Compound & Space group & System & Theory & Remark & Result \\
\hline
amorphous Ga2O3 & - & Ga atom (bonded to 4 O at 1.83 to 1.89 Å), defect-free, quenched sample 1 & LAK on r2SCAN geometries & such values missed their lab check; a learned potential made the glass & quadrupole coupling C_Q of ⁷¹Ga -7.9 MHz \\
Si dangling bond (backed by three Si) near the interface of HfO2/SiO2 on Si(001) (model 2) & - & 0.6 Å into the Si from interface 1, the upper (001) face of Si against SiO2, total charge 0, reaction: Si• + H2 → Si-H + H & LC-ωPBE & one path at one site in one model; the products have a lower arrangement; the same calculation in HSE06 missed its lab check & energy of the final state relative to the neutral dangling bond alone and H2 in the gas 0.96 eV \\
wurtzite Al0.67Sc0.33N with Si on 4.17% of the cation sites and C on 4.17% of the anion sites & - & stress-free, one quasi-random Al30Sc16Si2C2N46 cell & r2SCAN+rVV10 & - & mean Bader charge of Al 2.49 e; mean Bader charge of Sc 1.88 e; mean Bader charge of Si 3.10 e; mean Bader charge of N -2.29 e; mean Bader charge of C -2.91 e \\
gaseous GaCl(OMe)⁺ & - & singlet, cation of: chloro(methoxo)gallium & ωB97X-D3(BJ) & - & Hirshfeld charge on the Ga atom 0.96 e; Hirshfeld charge on the Cl atom 0.04 e; Hirshfeld charge on the methoxo ligand 0.00 e \\
gas-phase dissociation IrMeF2 → IrF2 + CH3 & - & - & ωB97M-V//ωB97X-D3(BJ) & not checked against measurements & bond dissociation energy at 0 K 2.35 eV \\
gas-phase reaction In(MeCp)3 → In(MeCp)2 + MeCp & - & - & a collision-limit estimate on r2SCAN-D4//PBE0-D3(BJ) & not checked against measurements; a species has a lower, rearranged form & log10 of an upper bound on the high-pressure rate constant in s⁻¹ (200 °C) 1.6; log10 of an upper bound on the high-pressure rate constant in s⁻¹ (300 °C) 5.1; log10 of an upper bound on the high-pressure rate constant in s⁻¹ (400 °C) 7.5 \\
zinc-blende GaAs & F-43m & Re on Ga's site, neutral, 1e20 defects/cm³ & PBEsol (partly with r2SCAN force constants) + T-matrix and Boltzmann transport & the same calculation in r2SCAN missed its lab check; from a small supercell, whose images affect the defect strongly & mean phonon-defect scattering rate from the mass change alone (0.5 THz) 0.042 ns⁻¹; mean phonon-defect scattering rate from the mass change alone (1 THz) 1.3 ns⁻¹; mean phonon-defect scattering rate from the mass change alone (1.5 THz) 40 ns⁻¹; mean phonon-defect scattering rate from the mass change alone (2 THz) 39 ns⁻¹; mean phonon-defect scattering rate from the mass change alone (3 THz) 21 ns⁻¹; mean phonon-defect scattering rate from the mass change alone (4 THz) 13 ns⁻¹ \\
MoH2Cp2 adsorbed on Mo(111) & - & - & rev-vdW-DF2 & some starts fell apart, so it may be short-lived & longest Mo-H bond length within the adsorbate 1.91 Å \\
gas-phase DEA pathway of Co(SiCl$_3$)(CO)$_4$ with Co(CO)$_4$⁻ as the ionic fragment and SiCl$_3$ as the neutral fragment & - & - & PBE0-D3(BJ)//ωB97X-D3(BJ) & not checked against measurements; the double hybrid and the other functionals disagree & thermochemical threshold energy at 0 K -0.09 eV \\
the gas-phase dissociative ionization e⁻ + BH(NH3) → BH + NH3⁺ + 2 e⁻ & - & - & ωB97M-V//ωB97X-D3(BJ) & not checked against measurements; a ground state's spin is unsure & thermochemical threshold energy at 0 K 10.79 eV \\
pair of neutral He and O atoms in vacuum & - & lowest electronic state found, positive when O carries the partial positive charge & scalar-relativistic r2SCAN & - & dipole moment (2 Å apart) -0.10 D; dipole moment (2.2 Å apart) -0.06 D; dipole moment (2.4 Å apart) -0.03 D \\
(021) twin boundary in monoclinic HfO$_2$ & - & - & HSE06 hybrid DFT & not checked against measurements & grain boundary energy 1.268 J/m² \\